Sc4Ir2Pt [R-3m], neutral Sc vacancy (11-fold site), 28-atom cell
functional: PBEsol
electronic density of states near the Fermi level (within about 0.4 eV): 0.544 states/eV per atom

TiNb2Cu [P4mm], vanadium dopant on a Ti site, sublattice concentration 1/8
functional: HSE06
electronic density of states near the Fermi level (within about 0.4 eV): 0.741 states/eV per atom

La2PoTe [P4/mmm]
functional: WC
electronic density of states near the Fermi level (within about 0.4 eV): 0.765 states/eV per atom

SrO6Br2 [Cc], S dopant on an O site (S_O) (site 6 of 6), sublattice concentration 1/24
functional: HSE06
calculated largest gap near EF: 4.522 eV
calculated electronic gap between occupied and empty levels: 4.522 eV

HfTaSi(1 0 0) surface [P4/nmm], 7.6 Å thick layer
functional: rev-vdW-DF2
remark: doubtful: it includes the strain energy of another functional's geometry
specific surface energy: 2.7 J/m^2

CrMnRuAs [F-43m]
functional: PET-OMat-S (machine-learned potential)
formation energy from the elements: -0.1 eV atom⁻¹

Ni4SnSiO8 [F-43m]
functional: rigid-ion Morse (force field)
aggregate shear-wave velocity VS: 3.244 km/s
θD from the mean sound velocity: 494.2 K

GeHfO3 [R3m]
functional: PBEsol
formation energy from the elements: -2.5 eV atom⁻¹

LaCuIn [P-62m], (10-10) surface, 6.4 Å film
functional: HSE06
work function φ: 2.6 eV

spinel Sc2MnS4, neutral antisite Sc on the Mn sublattice (Sc_Mn), supercell of 28 atoms
functional: r2SCAN
remark: not the ground state
mean outward NN displacement Δr around the defect: 0.024 Å
maximum host-atom displacement: 0.050 Å

BeZnS2 [Pna21], Sb dopant on a Zn site (Sb_Zn), sublattice concentration 1/8
functional: HSE06
ΔE_sub: 4.1 eV

Cu2SiS3 [Cmc21], Sb substituting for Cu, 1 in 12
functional: rev-vdW-DF2
remark: doubtful: it includes the strain energy of another functional's geometry
ΔE_sub: 2.6 eV

tetragonal SrHfO3 [I4/mcm], Cu dopant on a Hf site (Cu_Hf), sublattice concentration 1/6
functional: r2SCAN+rVV10
remark: doubtful: it includes the strain energy of another functional's geometry
ΔE_sub: 11.3 eV

B3 BeSe
functional: PBEsol
mh* (harmonic average over directions): 0.351 m₀

KCuH2 [I-42d], neutral Cu vacancy, 32-atom cell
functional: AM05
calculated largest gap near EF: 2.294 eV
calculated electronic gap between occupied and empty levels: 0.000 eV

CsSnGaF6 [P1], neutral F vacancy (site 6 of 6), 27-atom cell, from the pure elements
functional: r2SCAN
remark: doubtful: it includes the strain energy of another functional's geometry
ΔEf: 5.5 eV

HfP2S6 [Fdd2], Te dopant on a P site (Te_P), sublattice concentration 1/8
functional: optB88-vdW
net spin magnetisation per cell: 0.998 μ_B
max. atomic spin moment ms: 0.161 μ_B

Cs2CaCd2Te4 [C2/m]
functional: DSH
calculated largest gap near EF: 2.877 eV
calculated electronic gap between occupied and empty levels: 2.877 eV

TaS2 [R-3m]
functional: GAM
electronic density of states near the Fermi level (within about 0.4 eV): 0.447 states/eV per atom

Fe3Co2Ni3(1 1 0) surface [P4mm], 6.9 Å thick layer
functional: SevenNet-l3i5 (machine-learned potential)
specific surface energy: 2.1 J/m^2

Ca2PtAu [Amm2]
functional: HSE06
electronic density of states near the Fermi level (within about 0.2 eV): 0.287 states/eV per atom
⟨vF⟩: 8.332 10⁵ m/s

ScZrTaO6(1 0 0) surface [P42nm], 4.8 Å thick layer
functional: r2SCAN+D3(BJ)
calculated VBM–CBM gap: 4.4 eV

HfZrO4 [I41md], neutral Zr vacancy, 48-atom cell
functional: LDA
remark: doubtful: the moment doesn't fit the electron count, so bands are partly filled on this k-mesh
net spin magnetisation per cell: 3.082 μ_B
max. atomic spin moment ms: 0.587 μ_B

AsP3 [Pm], sheet, 3 layers
functional: r2SCAN+D3(BJ)
remark: doubtful
cleavage energy Ecl: 0.2 J/m^2